Simulation summary

Cd$_2$Zn$_2$Hg$_2$S$_3$Se$_3$ [Cm] was studied in AM05, where its electron band mass equals 0.06 mₑ.

Within GAM, Ca4Sn2S3O5 [Pm] is found to have an electron band mass of 0.35 mₑ.

half-Heusler ZrNiGe [F$\bar{4}$3m] was studied in r2SCAN-L, where its electron band mass equals 0.72 mₑ.

Within hybrid DFT (HSE06), Fr$_3$CsCuBr$_3$ [Amm2] is found to have an electron band mass of 0.55 mₑ.

K3ScH2F4 [C2/m] was studied in r2SCAN+rVV10 (remark: doubtful), where its electron band mass equals 6.93 mₑ.

Within PBEsol+D3(BJ), NaTeAsO$_5$ [P$\bar{1}$] is found to have an electron band mass of 1.12 mₑ.

Ge5Si [C2/m] was studied in GLLB-SC, where its electron band mass equals 0.05 mₑ.

Within HSE12, a 2D form of Hf$_2$ZrSnS$_8$ [C2/m] (N = 2 layers) is found to have an electron band mass of 0.36 mₑ.